## PdBaAs2 (#63), conduction electrons
r²SCAN with spin–orbit coupling results
remark: The undoped crystal's own electrons and holes change the coefficient by 10 μV/K or more up to 10²¹ per cm³ at 300 K, up to 10²¹ at 600 K and up to 10²¹ at 900 K, and the second set's often at heavier doping and lower temperature too. Those values, of which some even have their sign reversed, hang on the overlap, and on giving electrons and holes the same relaxation time. r2SCAN can close a real gap. HSE06 gives these bands no gap
900 K Seebeck coefficient when doped to 1e+18 carriers per cubic centimeter: -5 μV/K
900 K Seebeck coefficient when doped to 1e+19 carriers per cubic centimeter: -5 μV/K
900 K Seebeck coefficient when doped to 1e+20 carriers per cubic centimeter: -5 μV/K
900 K Seebeck coefficient when doped to 1e+21 carriers per cubic centimeter: -10 μV/K

## hexagonal elpasolite AlNaCs2F6 (#166), conduction electrons
HSE06 with spin–orbit coupling results
900 K Seebeck coefficient when doped to 1e+18 carriers per cubic centimeter: -538 μV/K
900 K Seebeck coefficient when doped to 1e+19 carriers per cubic centimeter: -341 μV/K
900 K Seebeck coefficient when doped to 1e+20 carriers per cubic centimeter: -158 μV/K